Q: What does r²SCAN give for Y2Co3NiGe4 (P-4m2)?
A: The density is 7.36 g/cm³, the energy above competing phases is -8 meV/atom, the cohesive energy is 4.85 eV/atom and the states at Fermi level is 0.46 per eV per atom.

Task: estimate the r²SCAN result for V2W4O17 (C2/m).
Answer: density 5.16 g/cm³, energy above competing phases 37 meV/atom and cohesive energy 6.22 eV/atom

Q: What does r²SCAN give for a He interstitial defect in LuHf2Ta4N8 (No. 63)?
A: The binding energy of one added He atom is -0.85 eV, the volume that one added He atom takes up is 1.7 Å³ and the change of the cell's net moment with one He atom added is 0.00 μB.

Q: What does HSE06 give for CdAl3Sb3Te (No. 25)?
A: The calculated band gap is 1.50 eV.

Task: estimate the r2SCANh result for Ga31BiAs8P24 (No. 160).
Answer: net moment 0.00 μB/atom

Task: estimate the r2SCAN+rVV10 result for HgTiO3 (No. 161).
Answer: energy of formation -2.16 eV/atom

Task: estimate the the study of doping limits (r2SCAN, against HSE06's band edges) result for In2GaAlSb4 (No. 82).
Answer: p-type doping limit above the valence-band top -0.63 eV and n-type doping limit below the conduction-band bottom -0.39 eV

Task: estimate the r²SCAN result for Mg4InGa7Te16 (No. 1).
Answer: density 4.93 g/cm³, energy above competing phases 11 meV/atom and cohesive energy 2.93 eV/atom

Q: What does r²SCAN give for NaY2Au4 (No. 139)?
A: The density is 10.57 g/cm³, the energy above competing phases is 60 meV/atom, the cohesive energy is 4.02 eV/atom and the states at Fermi level is 0.50 per eV per atom.

Task: estimate the r²SCAN result for BaTb2O4 (No. 12) (remark: 4f moments left out).
Answer: net moment 0.00 μB/atom

Q: What does r²SCAN give for the Rh2PtGe3(301) surface (No. 62)?
A: The surface energy is 1.60 J/m2.

Q: What does r2SCAN+rVV10 give for Ac3AgS2 (Cmcm)?
A: The shear modulus is 29 GPa and the Young's modulus is 75 GPa.

Q: What does r2SCAN+rVV10 give for the (100) surface of Sb2SeBr4 (P1)?
A: The surface energy is 0.14 J/m2.

Q: What does r2SCANh give for Ra4TiO6 (No. 139)?
A: The calculated band gap is 2.64 eV.

Task: estimate the r2SCAN+U result for Ni4Ta2O9 (No. 165).
Answer: volume 10.6 Å³/atom

Q: What does HSE06 give for CrSiTeO8 (No. 2)?
A: The calculated band gap is 3.93 eV.

Q: What does r²SCAN give for NH4Cd2ClF4 (No. 59)?
A: The calculated band gap is 3.10 eV.

Q: What does r²SCAN give for Zr27C26 (No. 225)?
A: The shear modulus is 166 GPa and the Young's modulus is 398 GPa.

Q: What does GGA-PBEsol give for CaN4 (No. 141)?
A: The volume is 15.7 Å³/atom.

Q: What does r²SCAN give for LiPa3O8 (No. 139)?
A: The net moment is 0.00 μB/atom.

Task: estimate the r2SCAN+rVV10 result for HfTe (I41md).
Answer: bulk modulus 114 GPa

Q: What does r2SCAN+rVV10 give for ordered Mg0.2Cd0.8Te (No. 119)?
A: The energy of formation is -0.62 eV/atom.

Q: What does r²SCAN give for PdRuF6 (No. 148)?
A: The bulk modulus is 37 GPa.

Q: What does r²SCAN give for Ag2ZnAlF7 (Imma)?
A: The net moment is 0.00 μB/atom.

Q: What does r²SCAN give for ScHfO3F (No. 14)?
A: The density is 7.01 g/cm³, the energy above competing phases is 2 meV/atom and the cohesive energy is 7.24 eV/atom.

Q: What does r²SCAN give for a neutral O vacancy in ScIn(BO3)2 (No. 148) (O-rich)?
A: The defect formation energy is 6.11 eV.

Task: estimate the r²SCAN result for BaAuH (P4/nmm).
Answer: volume 24.4 Å³/atom

Task: estimate the HSE06 result for CaSb2Te4 (R-3m).
Answer: calculated band gap 0.87 eV

Task: estimate the the study of adsorption in HSE06+D4 (starting from r2SCAN's structures) result for the TmTa2Pt15Sn2(0001) surface (No. 166).
Answer: adsorption energy of H by HSE06+D4 -0.57 eV, adsorption energy of S by HSE06+D4 -1.24 eV and adsorption energy of H less that of S by HSE06+D4 0.67 eV

Q: What does HSE06 give for Al2HfO5 (No. 55)?
A: The calculated least direct gap is 5.19 eV and the calculated band gap with spin-orbit coupling is 5.19 eV.

Task: estimate the RPBE result for the (201) surface of LaGa6 (C2/m) (remark: on (201), O next to La, H to Ga and La).
Answer: barrier to splitting gaseous H2O in RPBE 0.28 eV, barrier to splitting adsorbed H2O in RPBE 0.76 eV and transition-state energy for splitting H2O in RPBE 0.28 eV

Q: What does r2SCAN+U ΔSCF, scaled to measurement give for Gd2O2(CO3) (No. 62)?
A: The estimated energy of Ce³⁺'s lowest 4f-5d absorption is 3.14 eV.